Simulation summary

r²SCAN gives an O atom (bonded to 1 In, 1 Ga and 2 Zn; 3.41 Å from the defect) at interstitial H (charge -1; as H on metal; nearest metals Zn at 1.7 Å, In at 1.8 Å, Ga at 2.5 Å, Zn at 3.3 Å and Zn at 3.3 Å) in amorphous InGaZnO4 (cooled at 270 K/ps) (remark: not checked against measurements; a learned potential made the glass; usually not the lowest form at this charge; without the cell's charged background, about 0.2 eV higher per unit of positive charge; with the core hole its sign may differ) an initial-state O 1s core-level shift (CLS) from the mean O binding energy in the defect-free film of 0.35 eV and an initial-state ΔBE(O 1s) vs. the same atom without the defect of 0.10 eV.